DFT results

* Y$_{4}$NiPd$_{3}$As$_{4}$ [Pm]: SevenNet-l3i5 (machine-learned potential) (remark: doubtful: the cell and its end members may not have kept one structure) ΔH$_{mix}$ relative to YPdAs (Pnma) and YNiAs (Pnma) 19.18 meV/atom